DFT results

Formula, Space group, Theory, Result
Sn6TeSe3S2, C2/m, r2SCAN+rVV10, 44 component of the elastic stiffness tensor in Voigt notation 47.6 GPa; 55 component of the elastic stiffness tensor in Voigt notation 15.6 GPa; 66 component of the elastic stiffness tensor in Voigt notation 17.1 GPa; 15 component of the elastic stiffness tensor in Voigt notation 17.3 GPa; 25 component of the elastic stiffness tensor in Voigt notation 1.6 GPa; 35 component of the elastic stiffness tensor in Voigt notation 0.7 GPa
LaRhPdSnAs, P4/nmm, DFT-r2SCAN, 11 component of the elastic stiffness tensor in Voigt notation 183 GPa; 12 component of the elastic stiffness tensor in Voigt notation 66.4 GPa; 13 component of the elastic stiffness tensor in Voigt notation 91.2 GPa; 33 component of the elastic stiffness tensor in Voigt notation 167 GPa; 66 component of the elastic stiffness tensor in Voigt notation 30.9 GPa
La2Ni3RuP4, "P-4m2, no. 115", DFT-r2SCAN, 11 component of the elastic stiffness tensor in Voigt notation 230 GPa; 12 component of the elastic stiffness tensor in Voigt notation 102 GPa; 13 component of the elastic stiffness tensor in Voigt notation 99.4 GPa; 33 component of the elastic stiffness tensor in Voigt notation 216 GPa; 44 component of the elastic stiffness tensor in Voigt notation 100 GPa; 66 component of the elastic stiffness tensor in Voigt notation 64.8 GPa
C3H7FeN2O2S, P-1, r2SCAN+rVV10, 24 component of the elastic stiffness tensor in Voigt notation 0.9 GPa; 25 component of the elastic stiffness tensor in Voigt notation -2.6 GPa; 26 component of the elastic stiffness tensor in Voigt notation -2.5 GPa; 34 component of the elastic stiffness tensor in Voigt notation 1.6 GPa; 35 component of the elastic stiffness tensor in Voigt notation -0.2 GPa; 36 component of the elastic stiffness tensor in Voigt notation -0.2 GPa
Ti3CP, "Cmcm, no. 63", DFT-r2SCAN, 44 component of the elastic stiffness tensor in Voigt notation 115 GPa; 55 component of the elastic stiffness tensor in Voigt notation 147 GPa; 66 component of the elastic stiffness tensor in Voigt notation 161 GPa
vanadium(III) oxide, "Iba2, no. 45", r2SCAN+U, 44 component of the elastic stiffness tensor in Voigt notation 94.2 GPa; 55 component of the elastic stiffness tensor in Voigt notation 91.9 GPa; 66 component of the elastic stiffness tensor in Voigt notation 93.7 GPa
IrPdZnGa, "P4mm, no. 99", DFT-r2SCAN, 11 component of the elastic stiffness tensor in Voigt notation 264 GPa; 12 component of the elastic stiffness tensor in Voigt notation 169 GPa; 13 component of the elastic stiffness tensor in Voigt notation 175 GPa; 33 component of the elastic stiffness tensor in Voigt notation 221 GPa; 44 component of the elastic stiffness tensor in Voigt notation 90.9 GPa; 66 component of the elastic stiffness tensor in Voigt notation 102 GPa
Sc4O5, "I4/m, no. 87", DFT-r2SCAN, 16 component of the elastic stiffness tensor in Voigt notation -23.7 GPa
Pd6Pt2Bi, C2/m, DFT-r2SCAN, 44 component of the elastic stiffness tensor in Voigt notation 45.5 GPa; 55 component of the elastic stiffness tensor in Voigt notation 68.7 GPa; 66 component of the elastic stiffness tensor in Voigt notation 63.4 GPa; 15 component of the elastic stiffness tensor in Voigt notation -0.7 GPa; 25 component of the elastic stiffness tensor in Voigt notation 0.8 GPa; 35 component of the elastic stiffness tensor in Voigt notation 1.2 GPa
Ti3TaC, "C2/m, no. 12", DFT-r2SCAN, 46 component of the elastic stiffness tensor in Voigt notation 4.7 GPa
Mg3In4Sn, "C2/m, no. 12", DFT-r2SCAN, 11 component of the elastic stiffness tensor in Voigt notation 56.9 GPa; 12 component of the elastic stiffness tensor in Voigt notation 41.3 GPa; 13 component of the elastic stiffness tensor in Voigt notation 40.7 GPa; 22 component of the elastic stiffness tensor in Voigt notation 57.9 GPa; 23 component of the elastic stiffness tensor in Voigt notation 38.6 GPa; 33 component of the elastic stiffness tensor in Voigt notation 67.0 GPa
calcium monofluoride, "P4/nmm, no. 129", r2SCAN+rVV10, 11 component of the elastic stiffness tensor in Voigt notation 80.5 GPa; 12 component of the elastic stiffness tensor in Voigt notation 21.3 GPa; 13 component of the elastic stiffness tensor in Voigt notation 23.2 GPa; 33 component of the elastic stiffness tensor in Voigt notation 78.1 GPa; 44 component of the elastic stiffness tensor in Voigt notation 15.8 GPa; 66 component of the elastic stiffness tensor in Voigt notation 26.5 GPa
ScTi4N6, "Cmcm, no. 63", DFT-r2SCAN, 44 component of the elastic stiffness tensor in Voigt notation 137 GPa; 55 component of the elastic stiffness tensor in Voigt notation 136 GPa; 66 component of the elastic stiffness tensor in Voigt notation 188 GPa
LaRh2Ge2, "P4/nmm, no. 129", DFT-r2SCAN, 11 component of the elastic stiffness tensor in Voigt notation 205 GPa; 12 component of the elastic stiffness tensor in Voigt notation 99.1 GPa; 13 component of the elastic stiffness tensor in Voigt notation 114 GPa; 33 component of the elastic stiffness tensor in Voigt notation 197 GPa; 44 component of the elastic stiffness tensor in Voigt notation 57.3 GPa; 66 component of the elastic stiffness tensor in Voigt notation 40.7 GPa
Gd3TaO7, C2221, DFT-r2SCAN, 44 component of the elastic stiffness tensor in Voigt notation 102 GPa; 55 component of the elastic stiffness tensor in Voigt notation 89.3 GPa; 66 component of the elastic stiffness tensor in Voigt notation 75.6 GPa
RbCr5Se8, C2/m, DFT-r2SCAN, 46 component of the elastic stiffness tensor in Voigt notation 7.8 GPa